DFT results

Al2O3 (aluminium oxide) (Cc)
functional: DD-r2SCANH
calculated band gap: 8.22 eV
experiment: Al2O3 (α, R-3c): band gap 8.8 eV (direct)

NiIn3O6 (P-1)
functional: r2SCAN+U
volume: 12.0 Å³ per atom

Be5BO5N (P3m1), (11-20) surface
functional: r2SCAN
surface energy: 1.67 J/m²

HfAlBO5 (P2_1/c)
functional: r2SCAN
density: 6.14 g/cm³
energy above competing phases: 182 meV/atom
cohesive energy: 6.89 eV/atom

Ta2SnO7 (P2_1/c), non-spin-polarized
functional: r2SCAN+rVV10
formation energy: -2.78 eV per atom

chalcopyrite lithium indium ditelluride
functional: HSE06
calculated least direct gap: 2.29 eV
density: 4.72 g/cm³
energy above competing phases: -44 meV/atom
experiment: band gap 1.5 eV (tetragonal, direct), density 4.87 g/cm³ (tetragonal)

Cu2ZrO4 (I41/a)
functional: HSE06
calculated least direct gap: 3.31 eV
calculated band gap with spin-orbit coupling: 3.15 eV

CuAuO4Se (P-1)
functional: r2SCAN+rVV10
volume: 13.2 Å³ per atom

Co2MgO3 (C2/m)
functional: r2SCAN+U
largest atomic moment: 2.59 μB
magnetisation: 0.00 T
lead of parallel spins over the best other order: -35 meV per magnetic atom

Nb2Cd4O9 (P3c1)
functional: r2SCAN
calculated least direct gap: 2.87 eV

IrCo6 (Fm-3m)
functional: r2SCAN
formation energy: 0.24 eV per atom

MoF4 (molybdenum(IV) fluoride) (P2_1/c)
functional: r2SCAN+U+rVV10
remark: the magnetic order is undecided
magnetic moment: 0.40 μB per atom